PET-OMat-S (machine-learned potential) gives a Zr atom occupying a Ti lattice site (Zr_{Ti}) in TiIr4Zn2Ga (space group P4/mmm, No. 123) (substituted fraction x = 1/4) an energy of substitution of 0.15 eV.
PBEsol gives a B atom occupying a C lattice site (B_{C}) (next to 3 Hf and 3 Zr) in Hf2Zr3C2N3 (space group R3m, No. 160) (substituted fraction x = 1/8) (remark: doubtful) an energy of substitution of 1.18 eV.
r2SCAN+SOC predicts that Ag substituting for W in WP2 (space group C2/m) (1 in 12) (remark: doubtful: it includes the strain energy of another functional's geometry) has an energy of substitution of 3.38 eV.
HSE06 predicts that Nb substituting for Rh in PdRhSe3 (space group R-3) (1 in 6) (remark: doubtful: it includes the strain energy of another functional's geometry) has an energy of substitution of -0.35 eV.
PBEsol gives a Cr atom occupying a Mn lattice site (Cr_{Mn}) in LiCu3MnSe4 (space group P-43m, No. 215) (substituted fraction x = 1/4) an energy of substitution of -0.07 eV.
rev-vdW-DF2 gives a Hf atom occupying a Ti lattice site (Hf_{Ti}) in titanium trisulfide (space group P2_1/m, No. 11) (substituted fraction x = 1/8) an energy of substitution of -0.74 eV.
r2SCAN+rVV10 predicts that a Ta atom occupying a Ru lattice site (Ta_{Ru}) in Ru2B3 (space group P6_3/mmc, No. 194) (substituted fraction x = 1/16) has an energy of substitution of 0.42 eV.
HSE06+D3(BJ) predicts that a Sb atom occupying a Se lattice site (Sb_{Se}) (site 3 of 3) in TaPtSSe3 (space group P3m1, No. 156) (substituted fraction x = 1/12) has an energy of substitution of 0.93 eV.
r2SCAN gives a Sc atom occupying a Hf lattice site (Sc_{Hf}) in Hf2Ge (space group I4/mcm, No. 140) (substituted fraction x = 1/16) an energy of substitution of 0.23 eV.
PET-OMat-S (machine-learned potential) gives a Mn atom occupying a W lattice site (Mn_{W}) (site 1 of 3) in ditungsten trinitride (space group Cm, No. 8) (substituted fraction x = 1/12) an energy of substitution of 0.99 eV.
r2SCAN gives a Bi atom occupying a Pb lattice site (Bi_{Pb}) (next to 3 S and 3 Se) in Pb4S2SeTe (space group R-3m, No. 166) (substituted fraction x = 1/16) an energy of substitution of 1.31 eV.
HSE06+D3(BJ) predicts that an In atom occupying a Tl lattice site (In_{Tl}) in SrTl2O2 (space group R-3m, No. 166) (substituted fraction x = 1/14) has an energy of substitution of -0.15 eV.
r2SCAN predicts that a Sr atom occupying a Nb lattice site (Sr_{Nb}) (site 1 of 3) in pentaniobium trisilicide (space group Fmmm, No. 69) (substituted fraction x = 1/20) has an energy of substitution of 5.33 eV.
PET-OMat-S+D3(BJ) (machine-learned potential) gives Cd substituting for Zn (site 5 of 5) in Mg2Zn5S7 (space group R3m) (1 in 15) an energy of substitution of 0.44 eV.
r2SCAN+rVV10 gives a Sn atom occupying a Te lattice site (Sn_{Te}) in NiAs-type magnesium telluride (substituted fraction x = 1/36) (remark: doubtful: it includes the strain energy of another functional's geometry) an energy of substitution of 3.54 eV.
PET-OMat-S (machine-learned potential) gives a Bi atom occupying a Ge lattice site (Bi_{Ge}) (site 1 of 2) in Y8Ge5Te (space group I-4, No. 82) (substituted fraction x = 1/10) an energy of substitution of 0.49 eV.